Simulation summary

rev-vdW-DF2 with spin-orbit coupling gives 1L-GaSe on polar 1L-Al2Se3 (α-In2Se3 type) (1×1-on-1×1 heterostructure, misfit strain in the polar layer, its tetrahedral side in contact, its dipole directed toward GaSe) (remark: not checked against measurements) a conduction band edge difference (GaSe minus polar layer) of -0.822 eV and a conduction-band minimum (CBM) energy of GaSe, with the vacuum level below the polar layer set to zero of -5.758 eV.
rev-vdW-DF2 predicts that a bilayer heterojunction with a SnSe2 top layer and a polar CuBiP2Se6 bottom layer (√3×√3 supercell stacked on 1×1 with a 30° rotation, lattice mismatch taken up by the polar layer, whose dipole points away from the SnSe2 on its side without Cu) (remark: not checked against measurements) has a conduction band edge difference (SnSe2 minus polar layer) of -0.262 eV and a conduction-band minimum (CBM) energy of SnSe2, with the vacuum level below the polar layer set to zero of -4.916 eV.